Within mBJ, ordered InP0.5As0.5 [Pm] is found to have a directional harmonic mean hole mass ⟨1/mh*⟩⁻¹ of 0.189 m0.
Mg2CdZn2Te5 [I-4m2] was studied in r²SCAN, where its directional harmonic mean hole mass ⟨1/mh*⟩⁻¹ equals 0.351 m0.
PbCd3Te4 [R3m] was studied in SCAN+rVV10, where its directional harmonic mean hole mass ⟨1/mh*⟩⁻¹ equals 0.576 m0.
C2H6N10O2 [P-1] was studied in GLLB-SC (remark: doubtful), where its directional harmonic mean hole mass ⟨1/mh*⟩⁻¹ equals 4.674 m0.
Within PBEsol, Cd2Mg4S5Se [P3m1] (+3% shear strain between [11-20] and [0001]) is found to have a directional harmonic mean hole mass ⟨1/mh*⟩⁻¹ of 0.438 m0, an elastic strain energy of 1.008 meV atom⁻¹ and a tangential stress of 0.453 GPa.
Hg3Cd5S7Se [P3m1] (on the lattice of Hg3Zn5S7Se) was studied in PBEsol (remark: doubtful: the gap is so narrow that the bands may be inverted), where its directional harmonic mean hole mass ⟨1/mh*⟩⁻¹ equals 0.144 m0.
Within r²SCAN, Mg4SnSiO8 [P3m1] (-2% uniaxial strain along [1-100]) is found to have a directional harmonic mean hole mass ⟨1/mh*⟩⁻¹ of 3.935 m0, an elastic strain energy of 1.702 meV atom⁻¹ and a uniaxial tensile stress (negative in compression) of -2.507 GPa.
Sc2Hg3Sb4 [P-43m] (+1.2% uniaxial strain along [110]) was studied in PBEsol, where its directional harmonic mean hole mass ⟨1/mh*⟩⁻¹ equals 0.110 m0, its elastic strain energy equals 0.367 meV atom⁻¹ and its uniaxial tensile stress (negative in compression) equals 0.328 GPa.